{"compound": "amorphous oxide of In and Zn in the atomic ratio 1:1", "system": "In atom (bonded to 5 O; to 6 O without the defect; 2.60 Å from the defect) at an O vacancy (charge +2; the missing O was bonded to 4 In; nearest metals In at 2.6 Å, In at 2.7 Å, In at 2.7 Å, In at 2.8 Å and Zn at 3.4 Å)", "method": "LAK on r2SCAN geometries", "remark": "such values missed their lab check, which had only other elements; a learned potential made the glass; includes a lasting rearrangement of the glass", "quadrupole coupling constant C_Q of ¹¹⁵In [MHz]": -312}
{"compound": "amorphous oxide of In and Zn in the atomic ratio 1:2", "system": "In atom (with a share of the trapped electrons; neighbours O at 2.18, 2.18 and 2.24 Å; nearest metal Zn at 2.56 Å; 1.91 Å from the defect) at an O vacancy holding one H (charge -1; as H on metal; the missing O was bonded to 2 In and 2 Zn; nearest metals Zn at 1.9 Å, In at 1.9 Å, Zn at 2.4 Å, In at 2.6 Å and Zn at 3.0 Å)", "method": "LAK on r2SCAN geometries", "remark": "such values missed their lab check, which had only other elements; a learned potential made the glass; it may ionize in a larger cell; metals trap two of the electrons, and in HSE06 such forms are almost never as stable as charge +1", "quadrupole coupling constant C_Q of ¹¹⁵In [MHz]": 418, "η (EFG)": 0.55}
{"compound": "low-density a-InGaZnO4 (ρ = 4.75 g/cm³)", "system": "In atom (bonded to 5 O; 3.82 Å from the defect) at an O vacancy holding two H (charge 0; as two H on metals; the missing O was bonded to 1 In and 3 Zn; nearest metals Zn at 1.8 Å, In at 1.9 Å, Zn at 2.0 Å, Zn at 3.2 Å and Zn at 3.2 Å)", "method": "LAK on r2SCAN geometries", "remark": "such values missed their lab check, which had only other elements; a learned potential made the glass; includes a lasting rearrangement of the glass; the sign means little, as η is near 1", "quadrupole coupling constant C_Q of ¹¹⁵In [MHz]": 68}
{"compound": "amorphous oxide of In and Zn in the atomic ratio 5:1", "system": "In atom (with a share of the trapped electrons; neighbours O at 2.13, 2.15, 2.34 and 2.54 Å; nearest metal In at 2.93 Å; 1.7 Å from the defect) at an O vacancy holding one H (charge -1; as H on metal; the missing O was bonded to 3 In; nearest metals In at 1.7 Å, In at 1.9 Å, In at 2.3 Å, Zn at 3.0 Å and In at 3.8 Å)", "method": "LAK on r2SCAN geometries", "remark": "such values missed their lab check, which had only other elements; a learned potential made the glass; it may ionize in a larger cell; metals trap two of the electrons, and in HSE06 such forms are almost never as stable as charge +1; the sign means little, as η is near 1", "quadrupole coupling constant C_Q of ¹¹⁵In [MHz]": -319, "η (EFG)": 0.84}